{"compound": "AsEt3 adsorbed on α-cristobalite SiO2(101) with 4.9 single silanols per nm²", "system": "0.61 intact molecules per nm²", "method": "rev-vdW-DF2//r²SCAN+rVV10", "remark": "the same calculation in r2SCAN+rVV10 missed its lab check", "E_slab+ads − E_slab − E_ads,free [eV]": -0.65}
{"compound": "gas-phase protolysis Ru(CH3)Cp(CO)2 + HI → RuCpI(CO)2 + CH4", "method": "transition-state theory with Eckart tunneling on ωB97M-V//ωB97X-D3(BJ)", "remark": "this method missed its lab check on rates", "decadic logarithm of the fraction of reactive collisions in the infinite-pressure limit at 100 °C": -13.1, "decadic logarithm of the fraction of reactive collisions in the infinite-pressure limit at 200 °C": -11.3, "decadic logarithm of the fraction of reactive collisions in the infinite-pressure limit at 300 °C": -10.0, "decadic logarithm of the fraction of reactive collisions in the infinite-pressure limit at 400 °C": -9.1}